{"formula": "film of chalcopyrite CuBS2(103) on TiSi2-type RuAl2(111)", "xc": "r2SCAN+rVV10 with HSE06 band edges", "valence band offset (CuBS2 relative to RuAl2) [eV]": -1.89, "conduction band offset (CuBS2 relative to RuAl2) [eV]": 0.25}
{"formula": "F-43m GaP(100) on Fd-3m MgIn2S4(100)", "xc": "r2SCAN+rVV10 with HSE06 band edges", "valence band offset (GaP relative to MgIn2S4) [eV]": 1.19, "conduction band offset (GaP relative to MgIn2S4) [eV]": 0.68}
{"formula": "Ibam SiS2(100) on P63/mmc WS2(0001)", "xc": "r2SCAN+rVV10 with HSE06 band edges", "valence band offset (SiS2 relative to WS2) [eV]": -1.49, "conduction band offset (SiS2 relative to WS2) [eV]": 0.89}
{"formula": "film of tetragonal ZnSiAs2(110) on cubic Ge(110)", "xc": "r2SCAN+rVV10 with HSE06 band edges", "remark": "not checked against measurements", "valence band offset (ZnSiAs2 relative to Ge) [eV]": -0.79, "conduction band offset (ZnSiAs2 relative to Ge) [eV]": 0.23}
{"formula": "film of hexagonal Si3N4(0001) on antifluorite Na2O(111)", "xc": "r2SCAN+rVV10 with HSE06 band edges", "valence band offset (Si3N4 relative to Na2O) [eV]": 1.14, "conduction band offset (Si3N4 relative to Na2O) [eV]": 3.34}
{"formula": "film of tetragonal ZnGeAs2(100) on tetragonal AlInP2(001) [zincblende (100)], lattice match 3", "xc": "r2SCAN+rVV10 with HSE06 band edges", "remark": "not checked against measurements", "valence band offset (ZnGeAs2 relative to AlInP2) [eV]": 0.81, "conduction band offset (ZnGeAs2 relative to AlInP2) [eV]": -0.35}
{"formula": "I-4 Cu2ZnGeTe4(001) on F-43m AlP(100)", "xc": "r2SCAN+rVV10 with HSE06 band edges", "valence band offset (Cu2ZnGeTe4 relative to AlP) [eV]": 0.87, "conduction band offset (Cu2ZnGeTe4 relative to AlP) [eV]": -1.00}
{"formula": "film of orthorhombic BaCl2(100) on rhombohedral NaTmS2(0001)", "xc": "r2SCAN+rVV10 with HSE06 band edges", "remark": "4f levels left out", "valence band offset (BaCl2 relative to NaTmS2) [eV]": -2.70, "conduction band offset (BaCl2 relative to NaTmS2) [eV]": 0.39}